DFT results

(11-20)-oriented PtCu₂ surface [P-3m1], 5.4 Å thick layer; GGA-PBEsol (remark: doubtful: it includes the strain energy of another functional's geometry); surface energy: 2.09 J/m2
Zr₄PtZn [C2/m]; MACE-MPA-0 (machine-learned potential); bulk modulus: 131 GPa
Ga₂Al₂NAs₂P [Pm]; PET-MAD-S 1.6 (machine-learned potential); energy of mixing from Ga2Al2NP3 and Ga2Al2NAs3 in the Pm structure: -1.958 meV/atom
CdSnPBi [R3m], (11-20) surface, 8.9 Å film; GGA-PBE; surface energy: 0.39 J/m2
TiAl₄ [Immm]; DFT-LDA; calculated band gap: 0.00 eV
Ag [Fm-3m]; revPBE; mean Fermi velocity: 14.48 10⁵ m/s
NiFe [R-3m], Pd substituting for Ni, 1 in 16; r²SCAN; density of states within about 0.4 eV of the Fermi level: 0.826 states/eV per atom; spin polarisation near the Fermi level: -68.26 %; net spin moment of the cell: 55.34 μB; largest spin moment on one atom: 2.873 μB
GeBi₂Te₄ [R3m]; r2SCAN+rVV10 (remark: doubtful: it includes the strain energy of another functional's geometry); formation energy: -0.17 eV/atom [measured: GeBi2Te4 (R-3m): formation enthalpy = -114 kJ/mol]
Ti3MoN2 [Imm2], (010) surface, 6.2 Å film; r²SCAN; work function: 3.50 eV
wurtzite InAs [P63mc], (11-20) surface, 4.4 Å film; GGA-PBE; ionization potential: 5.29 eV [measured: InAs (F-43m): ionisation energy = 5.3 eV (photoemission threshold)]
CdZnGe2O6 [R3], neutral Cd-on-Zn antisite, 40-atom cell, from the pure elements; DFT-LDA (remark: doubtful: it includes the strain energy of another functional's geometry); formation energy: 0.37 eV
CoPt₂Si₆ [Immm]; SevenNet-l3i5 (machine-learned potential); volume: 14.8 Å³/atom